At the r2SCAN+D3(BJ) level, a neutral missing S atom (site 2 of 4) in monoclinic Pt2S2SeTe (space group Cm) (36 atoms per supercell, pure elements as reference) shows a formation enthalpy of 1.83 eV.
At the vdW-DF2 level, a neutral Au vacancy (next to 8 Au, 1 Ba and 5 Pd) in BaPd5Au7 (space group C2) (26-atom cell, from the pure elements) (remark: doubtful: it includes the strain energy of another functional's geometry) shows a formation enthalpy of -0.24 eV.
According to N12, a neutral missing O atom (site 1 of 3) in orthorhombic ReCs3O5 (space group Cmcm) (36 atoms per supercell, pure elements as reference) (remark: doubtful: it includes the strain energy of another functional's geometry) has a formation enthalpy of 3.17 eV.
According to r²SCAN, a neutral O vacancy (site 2 of 2) in LiRuO3 (space group C2/m) (30-atom cell, from the pure elements) has a formation enthalpy of 2.48 eV.
According to r²SCAN, a neutral Y-on-Sr antisite in SrMg2Y (space group P4/mmm) (32-atom cell, from the pure elements) has a formation enthalpy of 0.12 eV.
According to GGA-PBEsol, a neutral N-on-Si antisite in CaRhSiN (space group P4/nmm) (32-atom cell, from the pure elements) has a formation enthalpy of 3.22 eV.
According to GGA-PBEsol, a neutral missing S atom (next to 1 Nb and 2 Sn) in a sheet of Sn2NbS6 (27 atoms per supercell, pure elements as reference) has a formation enthalpy of 1.51 eV.
At the PET-OMat-S (machine-learned potential) level, neutral antisite As on the Cu sublattice in orthorhombic Cu2K4AsSb (space group Amm2) (32 atoms per supercell, pure elements as reference) shows a formation enthalpy of 0.27 eV.
At the GGA-PBEsol level, neutral interstitial Cu in orthorhombic CuK2P (space group Cmcm) (32 atoms per supercell, pure elements as reference) shows a formation enthalpy of 2.42 eV.
According to PET-MAD-S 1.6 (machine-learned potential), a neutral missing Si atom in tetragonal Rh2TiSi (space group I4/mmm) (32 atoms per supercell, pure elements as reference) has a formation enthalpy of 1.93 eV.
According to optB88-vdW, a neutral Sr vacancy in SrPd2ZnGa (space group I-4m2) (25-atom cell, from the pure elements) (remark: doubtful: it includes the strain energy of another functional's geometry) has a formation enthalpy of 3.36 eV.
According to optB86b-vdW, a neutral missing Nb atom in a sheet of MoNbSe4 (36 atoms per supercell, pure elements as reference) (remark: doubtful: it includes the strain energy of another functional's geometry) has a formation enthalpy of 5.06 eV.
At the r²SCAN level, a neutral missing Sc atom (next to 2 As, 3 Bi and 1 Sb) in monoclinic Sc4AsSbBi2 (space group P2/m) (32 atoms per supercell, pure elements as reference) shows a formation enthalpy of 3.67 eV.
According to r2SCAN+rVV10, a neutral missing In atom (next to 3 As and 1 S) in monoclinic In5As3S3 (space group Pm) (33 atoms per supercell, pure elements as reference) has a formation enthalpy of 3.84 eV.
According to OFR2, neutral interstitial Cu in rhombohedral Cu2NiMg4 (space group R-3m) (28 atoms per supercell, pure elements as reference) (remark: doubtful: it includes the strain energy of another functional's geometry) has a formation enthalpy of -0.23 eV.
At the r²SCAN level, neutral H in an interstitial position in tetragonal In2Sc2La2O (space group I4/mmm) (35 atoms per supercell, pure elements as reference) shows a formation enthalpy of -0.80 eV.
According to r2SCAN+D3(BJ), a neutral missing In atom (site 6 of 7) in monoclinic GaIn7Se7S (space group Pm) (32 atoms per supercell, pure elements as reference) has a formation enthalpy of 2.71 eV.
According to r²SCAN, a neutral missing La atom (next to 4 Bi and 8 La) in tetragonal BiAlLa6 (space group P4/mmm) (32 atoms per supercell, pure elements as reference) has a formation enthalpy of 1.00 eV.
At the r²SCAN level, a neutral In vacancy (site 1 of 6) in In6P4AsSb (space group P3m1) (36-atom cell, from the pure elements) shows a formation enthalpy of 4.37 eV.
According to r2SCAN+rVV10, neutral antisite Mg on the In sublattice in trigonal In2Pd4Mg3 (space group P-3m1) (36 atoms per supercell, pure elements as reference) has a formation enthalpy of 0.09 eV.
At the GGA-PBEsol level, a neutral In vacancy (site 3 of 3) in In5Al (space group Cmmm) (36-atom cell, In-rich) (remark: doubtful) shows a formation enthalpy of 0.18 eV.
At the r2SCAN+D3(BJ) level, neutral antisite Ga on the Ca sublattice in tetragonal Ga2PdPtCa (space group P4/nmm) (30 atoms per supercell, pure elements as reference) shows a formation enthalpy of 2.69 eV.
According to r²SCAN, a neutral missing Au atom in tetragonal AuBa2 (space group I4/mmm) (supercell of 27 atoms, under barium-rich conditions) has a formation enthalpy of 0.17 eV.
According to GGA-PBEsol, a neutral missing Zn atom (next to 4 S) in rhombohedral Zn2CdS2Se (space group R3m) (24 atoms per supercell, pure elements as reference) has a formation enthalpy of 3.55 eV.
At the optB88-vdW level, neutral antisite Sn on the Ge sublattice (site 6 of 6) in monoclinic ordered Sn0.25Ge0.75 (space group C2/m) (supercell of 32 atoms, under tin-rich conditions) (remark: doubtful: it includes the strain energy of another functional's geometry) shows a formation enthalpy of 0.37 eV.
At the PET-OMat-S (machine-learned potential) level, a neutral N vacancy (site 2 of 4) in Y4Sc3InN8 (space group P2/m) (32-atom cell, from the pure elements) shows a formation enthalpy of 3.60 eV.
At the r²SCAN level, a neutral Cu-on-Al antisite (site 1 of 2) in CoCu4Al2 (space group I4mm) (35-atom cell, from the pure elements) shows a formation enthalpy of -0.42 eV.
At the TM level, a neutral missing Au atom in triclinic AuMgF5 (space group P-1) (28 atoms per supercell, pure elements as reference) (remark: doubtful: it includes the strain energy of another functional's geometry) shows a formation enthalpy of 5.78 eV.
At the GGA-PBEsol level, a neutral missing Nb atom (14-fold site) in tetragonal ZnRu5Nb4 (space group P4/mmm) (40 atoms per supercell, pure elements as reference) (remark: doubtful) shows a formation enthalpy of 2.36 eV.
According to LDA, neutral H in an interstitial position in tetragonal ordered Zr2Ge0.5Si0.5 (space group P4/mcc) (24 atoms per supercell, pure elements as reference) (remark: doubtful: it includes the strain energy of another functional's geometry) has a formation enthalpy of -1.39 eV.
At the PET-OMat-S (machine-learned potential) level, a neutral Co-on-Zr antisite (13-fold site) in Zr4Co7Ge3Si3 (space group R3m) (34-atom cell, from the pure elements) shows a formation enthalpy of 2.81 eV.
According to rev-vdW-DF2, a neutral missing Se atom (next to 3 Sc) in rhombohedral ScGeSbSe4 (space group R3m) (28 atoms per supercell, pure elements as reference) has a formation enthalpy of 3.81 eV.